formula	symmetry	case	method	remark	result
ordered Hf0.5Zr0.5O2	Pc, #7	vacancy–Al defect pair (VO–AlZr), polar orthorhombic phase, Hf and Zr in alternate (001) planes, charge 0, spin 1/2, on the O site with 2 Hf and 2 Zr at a mean 2.19 Å, about C1 symmetry	PBEsol on HSE06 geometries	-	sum of Al atomic spin populations 0.00 electrons; sum of Hf atomic spin populations 0.32 electrons; sum of O atomic spin populations 0.32 electrons; sum of Zr atomic spin populations 0.36 electrons
wurtzite AlN	-	Mg–Ge defect pair (MgAl–GeAl), charge +1, spin 1/2, about Cs symmetry	PBEsol on HSE06 geometries	-	sum of Al atomic spin populations 0.01 electrons; sum of Ge atomic spin populations 0.00 electrons; sum of Mg atomic spin populations 0.02 electrons; sum of N atomic spin populations 0.96 electrons
sapphire (Al2O3)	-	Hf–Ge defect pair (HfAl–GeAl), charge +1, spin 1/2, about C3 symmetry	r2SCAN on HSE06 geometries	this charge is never the stable one	sum of Al atomic spin populations 0.02 electrons; sum of Ge atomic spin populations 0.40 electrons; sum of Hf atomic spin populations 0.02 electrons; sum of O atomic spin populations 0.56 electrons
sinoite (Si2N2O)	-	B–Al defect pair (BSi–AlSi), charge +1, spin 3/2, about C1 symmetry	HSE06	-	sum of Al atomic spin populations 0.00 electrons; sum of B atomic spin populations -0.02 electrons; sum of N atomic spin populations 2.80 electrons; sum of O atomic spin populations 0.23 electrons; sum of Si atomic spin populations -0.01 electrons
rutile (TiO2)	-	Ga–Al defect pair (GaTi–AlTi), charge -1, spin 1/2, about C1 symmetry	PBEsol on HSE06 geometries	this charge is never the stable one	sum of Al atomic spin populations 0.00 electrons; sum of Ga atomic spin populations -0.01 electrons; sum of O atomic spin populations 1.09 electrons; sum of Ti atomic spin populations -0.08 electrons